Within r2SCAN meta-GGA, a (101) film of Ag2RhMg3 (~9 Å thick, indexed on the ordered crystal's axes, outermost Ag replaced by Zn) is found to have a WF of 3.72 eV.
Within DFT-LDA, the AlAu2Sr2 (100) surface (No. 43) (8.1 Å thick film) is found to have a WF of 2.45 eV.
Within HSE12, the (11-20) surface of RuRh2Pd (R-3m) (6.7 Å film) is found to have a WF of 4.53 eV.
The (11-20) surface of Pd2NiGe4 (R-3m) (9.6 Å film) was studied in HISS, where its WF equals 4.79 eV.
Within HSE06 hybrid DFT, a (100) film of La2Rh2Bi (about 8 Å thick (on the ordered crystal's own axes)) (remark: doubtful) is found to have a WF of 2.79 eV.
Within HSE06 hybrid DFT, a (100) film of LaAu2ZnAl (about 8 Å thick) is found to have a WF of 3.63 eV.
the Al4Ru5Mn (110) surface (No. 123) (4.2 Å thick film) was studied in PBEsol+SOC, where its WF equals 4.73 eV.
Within HSE12s, the Cu3NiLa3 (100) surface (No. 12) (10.0 Å thick film) is found to have a WF of 3.03 eV.
Within DFT-LDA, the NiCoSrP2 (100) surface (No. 119) (7.6 Å thick film) is found to have a WF of 4.10 eV.
Within r2SCAN meta-GGA, the (101) surface of HfNb2N (P4/nmm) (9.3 Å film) is found to have a WF of 3.88 eV.
Within HSE06 hybrid DFT, the (100) surface of Ir4Rh4Ni (I4/mmm) (8.0 Å film) is found to have a WF of 4.54 eV.
the RuMgO4 (001) surface (No. 13) (10.1 Å thick film) was studied in AM05, where its WF equals 5.48 eV.
the NiRhP (100) surface (No. 129) (3.5 Å thick film) was studied in BEEF-vdW, where its WF equals 5.00 eV.
Within WC, the Sn2In3Au3 (110) surface (No. 25) (4.8 Å thick film) is found to have a WF of 4.40 eV.
Within DFT-LDA, the RhZrMg (001) surface (No. 62) (4.1 Å thick film) is found to have a WF of 3.16 eV.
the Zn3CuSc3Si2 (10-10) surface (No. 189) (11.1 Å thick film) was studied in DFT (PBEsol), where its WF equals 3.47 eV.